Q: What does r2SCAN meta-GGA give for the (110) double perovskite Ba2YTaO6 surface (space group Fm-3m, no. 225) (11.9 Å film)?
A: The mean nearest-neighbour distance is 2.156 Å, the film thickness t from the outermost nuclear positions is 11.34 Å and the min. internuclear distance is 1.855 Å.

Q: What does PBE+D3(BJ) give for an ultrathin sheet of ZrTe2 (space group P-3m1, no. 164) (2 layers)?
A: The mean nearest-neighbour distance is 2.892 Å, the z_max − z_min of the atomic positions is 10.26 Å and the average interlayer spacing is 6.597 Å.

Q: What does DFT (PBEsol) give for the (100) W2CoB2 surface (space group Immm, no. 71) (6.3 Å film)?
A: The mean nearest-neighbour distance is 2.023 Å, the film thickness t from the outermost nuclear positions is 4.661 Å and the min. internuclear distance is 1.765 Å.

Q: What does PBE+D3(BJ) give for an ultrathin sheet of PtS2 (space group P-3m1, no. 164) (2 layers)?
A: The mean nearest-neighbour distance is 2.388 Å, the z_max − z_min of the atomic positions is 7.258 Å and the average interlayer spacing is 4.797 Å.

Task: estimate the DFT (PBEsol) result for the (010) TaNbCS surface (space group Imm2, no. 44) (7.9 Å film).
Answer: mean nearest-neighbour distance 2.251 Å, film thickness t from the outermost nuclear positions 6.459 Å and min. internuclear distance 2.093 Å

Q: What does r2SCAN meta-GGA give for the (111) fcc Rh surface (6.6 Å film)?
A: The mean nearest-neighbour distance is 2.642 Å, the film thickness t from the outermost nuclear positions is 4.274 Å and the min. internuclear distance is 2.642 Å.

Task: estimate the r²SCAN+D3(BJ) result for an ultrathin sheet of InGa5Te6 (space group Cm, no. 8) (1 layer).
Answer: mean nearest-neighbour distance 2.576 Å, z_max − z_min of the atomic positions 5.047 Å and lattice parameter a 7.116 Å

Q: What does DFT (PBE) give for a (100) film of Ta3B2 (about 9 Å thick, with V for the outermost Ta)?
A: The mean nearest-neighbour distance is 2.148 Å, the z_max − z_min of the atomic positions is 7.773 Å and the distance from a substituted site to the nearest host atom in the film is 2.204 Å.

Task: estimate the PBE+D3(BJ) result for a sheet of 2H-NbS2 (space group P63/mmc) (4 layers).
Answer: mean nearest-neighbour distance 2.467 Å, z_max − z_min of the atomic positions 21.09 Å and average interlayer spacing 5.984 Å

Q: What does PBE+D3(BJ) give for a sheet of HgSbS3 (space group P-1) (2 layers)?
A: The mean nearest-neighbour distance is 2.389 Å, the z_max − z_min of the atomic positions is 12.15 Å and the average interlayer spacing is 6.985 Å.

Q: What does DFT (PBEsol) give for the (100) TiPtSi2 surface (space group Pmn2_1, no. 31) (8.0 Å film)?
A: The mean nearest-neighbour distance is 2.499 Å, the film thickness t from the outermost nuclear positions is 6.249 Å and the min. internuclear distance is 2.455 Å.

Task: estimate the DFT (PBEsol) result for the (110) ZrTiN2 surface (space group P4/mmm, no. 123) (8.8 Å film).
Answer: mean nearest-neighbour distance 2.106 Å, film thickness t from the outermost nuclear positions 6.772 Å and min. internuclear distance 1.980 Å